First-principles data

- intermetallic CaY<sub>3</sub> (space group P-6m2): r2SCAN+rVV10 ΔH<sub>f</sub> 0.04 eV atom⁻¹
- A15 PtNb<sub>3</sub> (space group Pm-3n): r2SCAN ΔH<sub>f</sub> -0.46 eV atom⁻¹
- ScNbN<sub>2</sub> (scandium niobium nitride) (space group P6<sub>3</sub>/mmc): r2SCAN ΔH<sub>f</sub> -1.88 eV atom⁻¹
- Sr<sub>4</sub>Cu<sub>2</sub>O<sub>7</sub> (strontium copper oxide) (space group P2<sub>1</sub>/c): r2SCAN+U ΔH<sub>f</sub> -2.22 eV atom⁻¹
- BiSb3Te6 (space group Cm): r2SCAN+rVV10 ΔH<sub>f</sub> -0.17 eV atom⁻¹
- HgCdSe<sub>2</sub> (mercury cadmium selenide) (space group P-42<sub>1</sub>m): r2SCAN+rVV10 ΔH<sub>f</sub> -0.47 eV atom⁻¹
- Er2GeO5 (space group C2/c): HSE06 ΔH<sub>f</sub> -3.08 eV atom⁻¹
- Ti<sub>3</sub>O (titanium oxide) (space group Cmmm), NM calculation: r2SCAN ΔH<sub>f</sub> -1.53 eV atom⁻¹
- CaNb<sub>15</sub>C<sub>8</sub> (calcium niobium carbide) (space group Cm): r2SCAN ΔH<sub>f</sub> -0.46 eV atom⁻¹
- MoTeSe (space group P-3m1): r2SCAN+rVV10 ΔH<sub>f</sub> -0.50 eV atom⁻¹
- stibnite (Sb<sub>2</sub>S<sub>3</sub>): r2SCAN+rVV10 ΔH<sub>f</sub> -0.32 eV atom⁻¹ [lab value: formation enthalpy = -36 kcal/mol (298 K)]
- Sr<sub>2</sub>Pd<sub>2</sub>Si (strontium palladium silicide) (space group C2/c): r2SCAN+rVV10 ΔH<sub>f</sub> -0.69 eV atom⁻¹
- MnZr3(P2O7)4 (space group P1): r2SCAN ΔH<sub>f</sub> -2.66 eV atom⁻¹
- GaCdSbTe (space group R3m): HSE06 ΔH<sub>f</sub> -0.38 eV atom⁻¹
- Cu8Mg16PtIn7Se32 (space group P1): r2SCAN+rVV10 ΔH<sub>f</sub> -0.92 eV atom⁻¹
- SiNCl (space group Pca2<sub>1</sub>): r2SCAN ΔH<sub>f</sub> -1.36 eV atom⁻¹
- AlGePo (space group R-3m): r2SCAN+rVV10 ΔH<sub>f</sub> -0.17 eV atom⁻¹
- Zr<sub>3</sub>PtC (zirconium platinum carbide) (space group Pnma): r2SCAN ΔH<sub>f</sub> -0.94 eV atom⁻¹
- LuTa<sub>44</sub>B<sub>90</sub> (lutetium tantalum boride) (space group C2/m), NM calculation: r2SCAN ΔH<sub>f</sub> -0.69 eV atom⁻¹
- intermetallic Tb<sub>6</sub>FeBi<sub>2</sub> (space group P-62m): r2SCAN ΔH<sub>f</sub> -0.52 eV atom⁻¹
- Pb<sub>18</sub>TiSnO<sub>22</sub> (lead titanium tin oxide) (space group I4), NM calculation: HSE06+D3 ΔH<sub>f</sub> -1.21 eV atom⁻¹
- CdC<sub>6</sub>O<sub>4</sub>N<sub>2</sub>H<sub>2</sub> (space group P2<sub>1</sub>/c): r2SCAN+rVV10 ΔH<sub>f</sub> -0.52 eV atom⁻¹
- Y<sub>7</sub>Mg<sub>3</sub>Ge<sub>8</sub> (yttrium magnesium germanide) (space group P2<sub>1</sub>): r2SCAN ΔH<sub>f</sub> -0.84 eV atom⁻¹
- Ba<sub>4</sub>GeO (space group C2/c): r2SCAN ΔH<sub>f</sub> -1.19 eV atom⁻¹